First-principles data

Sr8MgIn2 in Immm by r2SCAN+D3(BJ) => ΔEf -0.20 eV/atom
(100)-oriented intermetallic Fe2Pt2Ni3 surface in C2/m, 12.2 Å film by r2SCAN (remark: doubtful: it includes the strain energy of another functional's geometry) => γ_surf 2.36 J/m²
imiterite (Ag2HgS2), (010) facet, 3.9 Å film by HSE06 => ⟨dNN⟩ 2.420 Å, slab thickness d between the centres of the outermost atoms 2.254 Å, min. internuclear distance 2.359 Å
ordered Hf0.5Zr0.5Se0.5Te1.5 in Cm by rVV10 => bulk modulus B0 29 GPa
(010)-oriented intermetallic BaMg5Au2 surface in Immm, 12.4 Å film by r2SCAN => computed band-gap energy 0.00 eV
intermetallic MnCoGa2 in P4/mmm by PBEsol => lattice constant a 2.752 Å, cell parameter along the c axis 6.385 Å
rubidium silver sulfide RbAg3S2 in C2/m by HSE06 => computed widest DOS gap near the Fermi level EF 1.170 eV, computed gap between the highest occupied and lowest unoccupied levels 1.170 eV
strontium palladium silver silicide SrPdAgSi2 in I-4m2, (100) facet, 6.5 Å film by PET-OMat-S (machine-learned potential) => γ_surf 0.84 J/m²
titanium platinum carbide Ti3PtC2 in P6_3/mmc, Si(C), 1 in 16 by r2SCAN+D3(BJ)+SOC => near-Fermi-level density of states (DOS, window half-width ≈ 0.4 eV) 0.516 states/eV per atom
intermetallic HoCd2 in P6/mmm by PBEsol (remark: doubtful) => cell parameter along the c axis 3.396 Å
(11-20)-oriented intermetallic Ca2Mg6Y surface in P6/mmm, 13.6 Å film by HSEsol (remark: doubtful: it includes the strain energy of another functional's geometry) => γ_surf 0.89 J/m²
La5GaSe4 in I4/m, (100) surface, 14.4 Å film by HISS => computed band-gap energy 0.00 eV
hafnium germanide Hf5Ge3 in P6_3/mcm, Sc(Hf) (8-fold site), 1 in 20 by r2SCAN+rVV10+SOC (remark: doubtful: it includes the strain energy of another functional's geometry) => substitution energy E_sub -0.17 eV
SnSi3 in Imm2, (010) surface, 13.2 Å film, hydrogen-capped by r2SCAN+rVV10 => valence band maximum below the vacuum level 4.43 eV
(110)-oriented TiSnS3Se surface in Imm2, 5.0 Å film by PBEsol => γ_surf 0.34 J/m²
(100)-oriented intermetallic TaWMo surface in Fmm2, 7.9 Å film by r2SCAN => workfunction 4.06 eV